[rev-vdW-DF2] reaction CuI* → Cu* + I* on Al-terminated θ-CuAl2(001) precovered with 6.8 I per nm², 1.46 nm² cell (remark: the saddle has no imaginary mode on a rigid slab; the surface itself rearranges; the saddle is mainly another motion than the bond's breaking; a reactant or product has no intact minimum): d_TS(Cu-I), breaking bond = 2.74 Å, Q_ads^TS (Bader, net) = -1.32 e